Computed values

CaBi6V4O20 (calcium bismuth vanadium oxide) (P-1, no. 2), (-211) facet | r²SCAN (remark: perhaps lowered by a distortion) | surface energy: 0.48 J/m2
Fe3Al2Si3 (iron aluminum silicide) (P-1, no. 2), (10-2) facet, without spin polarization | r²SCAN | surface energy: 2.10 J/m2
Fe-Co-Ga compound Fe5CoGa2 (R3m, no. 160) | r²SCAN | volume: 11.9 Å³/atom
Na2NiSn3O8 (sodium nickel tin oxide) (R3m, no. 160) | HSE | magnetic moment: 0.00 μB/atom
GdAlO3 perovskite (Pnma) | r²SCAN | bulk modulus: 203 GPa [measured: bulk modulus = 203 GPa (perovskite, adiabatic aggregate value)]
LiMgSbO4 (P4122) | r2SCAN+rVV10 | shear modulus: 68 GPa | Young's modulus: 167 GPa
corundum-type In2S3 | r²SCAN | formation energy: -0.75 eV/atom [measured: In2S3 (I41/amd): formation enthalpy = -355.6 kJ/mol (298 K)]
CsSbO3 (R-3, no. 148) | HSE | calculated band gap: 4.39 eV
Ca-Au compound CaAu (Cmcm, no. 63), (010) facet | r²SCAN | surface energy: 0.62 J/m2
Cu6TiWS8 (copper titanium tungsten sulfide) (F-43m, no. 216) | r2SCAN+rVV10 | volume: 19.6 Å³/atom
Zr3N (zirconium nitride) (P6322, no. 182) | r²SCAN | bulk modulus: 142 GPa
HfTa3Si2 (hafnium tantalum silicide) (Fmm2, no. 42) | the RPA on the bulk modulus (on r2SCAN's orbitals) | bulk modulus by the RPA: 205 GPa
TlMnF6 (thallium manganese fluoride) (P-1, no. 2) | r2SCAN+U | volume: 13.9 Å³/atom
BiInTe (P-3m1) | HSE | calculated band gap: 0.00 eV
Mn-Cu-Ga compound MnCuGa (Imma, no. 74), (110) facet | r²SCAN | work function: 4.40 eV
Hf-Nb-Al compound Hf2NbAl (Cmcm, no. 63), (111) facet | r²SCAN | work function: 3.68 eV